Calculated properties

| Compound | Space group | System | Theory | Remark | Result |
|---|---|---|---|---|---|
| monoclinic CuGaSeS | Cc, #9 | zirconium-on-gallium substitution | the study of a defect in HSE06 (with r²SCAN's lattice and size correction) | - | Zr donor level below the conduction band minimum (HSE06) 0.54 eV; ionisation energy of the defect's deepest level with respect to the nearer band edge (HSE06) 0.54 eV |
| cubic CsIr$_{2}$O$_{6}$ | Fd$\bar{3}$m, #227 | - | r2SCAN | - | modulus of rigidity 82 GPa; Young's modulus 205 GPa |
| rhombohedral Zr$_{3}$O | R32, #155 | fluorine interstitial | r2SCAN | - | single-atom fluorine binding energy in the host 3.94 eV; lattice volume expansion due to a single fluorine interstitial 3.6 Å^3; change in total magnetization of the cell upon insertion of one F atom 0.00 μ_B |
| monoclinic Sc$_{3}$TeS | P2$_{1}$/m, #11 | neutral sulfur monovacancy | r2SCAN | - | total magnetic moment change ΔM upon vacancy formation 3.77 μ_B |
| triclinic CaZn$_{8}$Fe$_{3}$(PO$_{4}$)$_{8}$ | P$\bar{1}$, #2 | - | r²SCAN+U | the magnetic order is undecided | total magnetic moment per atom 0.2 μ_B/atom |
| cubic CoNi$_{3}$Ge$_{8}$ | Pm$\bar{3}$m, #221 | - | r2SCAN | - | ρ 7.50 g/cm^3; formation energy ΔE$_{cp}$ relative to the most competing phases 49 meV atom⁻¹; crystal binding energy relative to isolated atoms 4.23 eV per atom; DOS at the Fermi level 0.35 per eV per atom |
| orthorhombic AuHf$_{23}$N$_{12}$ | Pmm2, #25 | - | r2SCAN | - | mean atomic volume 15 Å3/atom |
| SrCa4O5 | R-3m | (10-110) surface, on: cation | r2SCAN | with the H2O split | ΔE$_{ads}$(H$_{2}$O) at a metal/metalloid cation site -1.49 eV |
| monoclinic TlHgSe | P2$_{1}$/c, #14 | (100)-oriented surface | r2SCAN | - | E$_{vac}$ − E$_{VBM}$ 4.2 eV |
| TmRuP | P-62m | - | r2SCAN | - | mean atomic volume 16 Å3/atom |
| rhombohedral magnesium cyanamide | R$\bar{3}$m, #166 | - | r2SCAN | - | modulus of rigidity 31 GPa; Young's modulus 85 GPa |
| tetragonal Ba$_{8}$Bi$_{4}$O$_{3}$ | I4/mmm, #139 | (001)-oriented surface | r2SCAN | on the Ba side of (001), O next to Ba, H to Bi | H$_{2}$O dissociated-state energy with the fragments next to each other (r2SCAN meta-GGA) -0.21 eV |
| cubic Co$_{16}$InSi$_{15}$ | Fm$\bar{3}$m, #225 | - | r2SCAN | - | E$_{f}$ -0.3 eV per atom |
| tetragonal Mg$_{2}$Rh | I4/mmm, #139 | face: (0 0 1) | r2SCAN | - | {001} Wulff area fraction 44 % |
| Ti3W(PO4)6 | R3 | - | r2SCAN | - | E$_{f}$ -2.6 eV per atom |
| tetragonal La$_{3}$V$_{2}$N$_{6}$ | I4/mmm, #139 | - | r2SCAN | - | total magnetic moment per atom 0.0 μ_B/atom |
| monoclinic BaMn$_{2}$O$_{4}$ | P2$_{1}$/m, #11 | - | r²SCAN+rVV10 | - | total magnetic moment per atom 0.0 μ_B/atom |
| L12 TaRh$_{3}$ | Pm$\bar{3}$m, #221 | (221)-oriented surface | PBEsol | - | surface energy σ 3.0 J/m2 |
| orthorhombic cadmium orthosilicate | Pnma, #62 | - | HSE06 | - | HSE06 conduction-band complexity factor 1; HSE06 electron effective mass along the lightest direction 0.35 m₀; maximum eigenvalue of the electron effective mass tensor at the HSE06 level 0.41 m₀; min[E$_{CB2}$(k) − E$_{CB1}$(k)] for k near the CBM (HSE06) 1.5 eV; assured n-type complexity factor calculated with the HSE06 hybrid functional 1; assured conduction-band density of states effective mass at the HSE06 level 0.38 m₀ |
| rhombohedral Rb$_{2}$LiGaF$_{6}$ | R$\bar{3}$m, #166 | element: Rb | r²SCAN, initial state alone | - | mean Rb 3d5/2 core-electron binding energy (CEBE) neglecting final-state effects 104.45 eV; initial-state ΔE$_{B}$ of Rb 3d5/2 (max − min over sites) 0.05 eV |
| CrB-type ScGa | - | (010)-oriented surface | r2SCAN | - | work function Φ 3.3 eV |
| PSe | P21/c | (302) surface | r²SCAN+rVV10 | - | surface energy σ 0.1 J/m2 |
| ZrTaSi | Pnma | (112) surface | r2SCAN | - | work function Φ 4.0 eV |
| cubic arsenic nitride | P2$_{1}$3, #198 | - | r²SCAN+rVV10 | - | ρ 5.42 g/cm^3; crystal binding energy relative to isolated atoms 3.66 eV per atom |